Computed values

HSE06 ΔSCF on r²SCAN+rVV10 geometries gives a surface Hf atom (bonded to 5 F and 3 O; 2.1 Å below the adsorbate-free surface's top heavy atom; one of 2 alike) beside intact adsorbed TiCl4 on fluorinated (-111) surface of monoclinic HfO₂ with 18.3 F atoms per nm² (areal coverage of 0.76 per square nanometer) (remark: its lab check passed, but had no case like this; the surface is metastable, as it has a lower form; partly dissociated, with a bond stretched by over 18%; a bond of the surface opens; less sure for a transition metal in a compound) a core-level Hf 4f7/2 binding-energy shift (relative to the substrate's own line) of 0.49 eV.

HSE06 on r²SCAN geometries gives an O atom (bonded to 3 Ga; 3.44 Å from the defect) at an O vacancy (charge 0; the missing O was bonded to 1 In and 2 Ga; nearest metals In at 1.7 Å, Ga at 1.8 Å, Ga at 2.8 Å, Ga at 3.1 Å and In at 3.3 Å) in amorphous In-Ga oxide (In:Ga = 1:2) (remark: such values missed their lab check; a learned potential made the glass; includes a lasting rearrangement of the glass) a quadrupole coupling C_Q of ¹⁷O of 6.19 MHz.

HSE06-D3(BJ)//r²SCAN+rVV10 with a ωB97M-V cluster correction predicts that the reaction SiH2Cl2(g) → SiHCl2* + H* (dissociative adsorption; SiHCl2 goes to the Sn atom and H to the Ge atom) at the two atoms of one dimer (bare Ge and bare Sn) on Ge(001)-(2×1) with all other surface sites capped by H (surface cell area 2.56 nm²) (remark: not checked against measurements) has an adsorption energy before reaction (negative if bound) of -0.59 eV.

HSE06 gives a complex of F substituting for O and P substituting for Si (F(O)–P(Si)) in tetragonal HfSiO₄ (hafnium(IV) silicate) (I4₁/amd, no. 141) (charge +1, spin 1/2, about Cs symmetry, nucleus: O with 1 P at 1.54 Å and 2 Hf at 2.20 to 2.41 Å, 1.54 Å from the atom with the most spin, mean of 2 alike) (remark: this charge is never the stable one) a net p spin on the atom (in its PAW sphere) of 0.072 electrons.